When lithium- and tantalum-codoped wurtzite GaN, with 16.7% and 16.7% of cation sites occupied, respectively (zero pressure, one Ga₃₂Li₈Ta₈N₄₈ SQS) is calculated with r2SCAN+rVV10, the average effective coordination number of N is 3.8 and the mean bond length around N is 1.959 Å.